Simulation summary

compound  symmetry  case  lab value  theory  remark  result
Tl<sub>3</sub>TaS<sub>4</sub>  I-43m, #217  lead substituting for thallium, substitution level 1/12  -  SCAN+rVV10  doubtful: it includes the strain energy of another functional's geometry  substitution energy E<sub>sub</sub> 1.32 eV
lanthanum fluoride selenide (11-20) surface  P6<sub>3</sub>/mmc, #194  8.4-Å-thick slab  -  TPSS  -  E<sub>vac</sub> − E<sub>CBM</sub> 2.83 eV
Ca2Bi2O7  Imma  Mo substituting for Bi (site 2 of 2), 1 in 8  -  HSE06  -  substitution energy E<sub>sub</sub> -4.39 eV
La<sub>3</sub>Pd<sub>8</sub>Cu  Cm, #8  neutral lanthanum-site vacancy (next to 1 Cu, 3 La and 12 Pd), periodic cell with 36 atoms  -  r2SCAN  -  mean density of states in a window of roughly ±0.4 eV centred on E<sub>F</sub> 0.436 states/eV per atom
Ag<sub>8</sub>Cu  P-31m, #162  -  -  SevenNet-l3i5 (machine-learned potential)  -  K<sub>0</sub> 98 GPa
CrFe<sub>5</sub>Ni<sub>6</sub>  C2/m, #12  neutral nickel-on-iron antisite defect (next to 4 Fe and 8 Ni), supercell size: 24 atoms, reference: pure elements  -  SevenNet-0 (machine-learned potential)  -  E<sub>f</sub> 0.04 eV
Sc4TiAs5  -  (100) film, about 8 Å thick ({310} on the underlying cubic axes), with Mg for the outermost Sc  -  HSE12s  -  calculated E<sub>gap</sub> 0.00 eV
cubic Laves phase TaCr<sub>2</sub>  -  -  -  r2SCAN  -  mean density of states in a window of roughly ±0.4 eV centred on E<sub>F</sub> 0.952 states/eV per atom
calcium ruthenium trioxide  -  (001)-cut slab, t ≈ 8 Å, outermost O atoms replaced with Se  -  PBEsol  -  net magnetic moment μ 0.10 μB per atom
Ta<sub>3</sub>In<sub>2</sub>Se<sub>6</sub>  R32, #155  -  -  PET-OMat-S (machine-learned potential)  -  average volume per atom 24.4 Å3/atom
CsAlH<sub>2</sub>  Cmcm, #63  -  -  HSE06  -  cell parameter a 6.072 Å; b 13.04 Å; lattice parameter c 4.861 Å; volumetric mass density 2.793 g/cm³; average distance from each atom to its closest neighbor 2.010 Å; shortest nearest-neighbor distance 1.676 Å
Ag<sub>2</sub>SnSe<sub>3</sub>  Cm, #8  -  Ag2SnSe3 (phase not stated): band gap = 0.81 eV (293 K, photoelectric gap, photoconductivity)  HISS  -  calculated maximum bandgap in the neighbourhood of the Fermi energy 1.239 eV; calculated electronic gap between occupied and empty levels 1.239 eV
MgPt<sub>2</sub>Si<sub>2</sub>  C2/m, #12  -  -  HSE03  -  mean density of states in a window of roughly ±0.4 eV centred on E<sub>F</sub> 0.240 states/eV per atom
VPt3S8  P-3m1  -  -  r2SCAN  -  mean density of states in a window of roughly ±0.4 eV centred on E<sub>F</sub> 0.260 states/eV per atom; spin polarization near E<sub>F</sub> 69.16 %; highest spin magnetic moment among all atomic sites 1.371 Bohr magnetons
Ga<sub>4</sub>P<sub>2</sub>AsSb  Pm, #6  neutral gallium-on-phosphorus antisite defect (site 1 of 2), supercell size: 32 atoms, reference: pure elements  -  HSE06  doubtful: it includes the strain energy of another functional's geometry  E<sub>f</sub> 2.17 eV
SnPb<sub>2</sub>Se<sub>4</sub>  Cm, #8  -  -  rVV10  -  mean density of states in a window of roughly ±0.4 eV centred on E<sub>F</sub> 0.315 states/eV per atom
Pd<sub>5</sub>Sn  R32, #155  gold substituting for palladium (next to 10 Pd and 2 Sn), substitution level 1/20  -  r2SCAN  -  mean density of states in a window of roughly ±0.4 eV centred on E<sub>F</sub> 0.637 states/eV per atom
NaAgCdSe<sub>2</sub> (11-20) surface  P3m1, #156  4.3-Å-thick slab  -  PBEsol  -  ionization energy 4.67 eV
AgSbSe<sub>3</sub> (100) surface  C2/m, #12  20.4-Å-thick slab  -  PBEsol  -  calculated E<sub>gap</sub> 0.00 eV
Sc<sub>4</sub>SiPS<sub>2</sub>  I-4m2, #119  -  -  PBEsol  without LO-TO splitting  highest phonon wavenumber at q = 0 (without LO–TO splitting) 375 cm⁻¹
Cu2HgSnTe4  I-42m  Se substituting for Hg, 1 in 4  -  BEEF-vdW  doubtful: it includes the strain energy of another functional's geometry  substitution energy E<sub>sub</sub> 1.15 eV
B<sub>2</sub>PAs (110) surface  I-42d, #122  6.6-Å-thick slab  -  TASK  -  ionization energy 5.57 eV
Y<sub>3</sub>ZrIr<sub>8</sub>  Cm, #8  -  -  PBEsol  -  cell parameter a 9.130 Å; b 5.271 Å; lattice parameter c 9.133 Å
In<sub>2</sub>Ga<sub>2</sub>TeS<sub>5</sub>  Cm, #8  -  -  HSE06+D3(BJ)  -  strong-absorption edge at α = 10 × 10⁴ cm⁻¹ 2.996 eV; R(589 nm) 23.05 %; 589 nm refractive index 2.847; imaginary refractive index (589 nm) 0.015; 193 nm refractive index 2.563; imaginary refractive index (193 nm) 1.977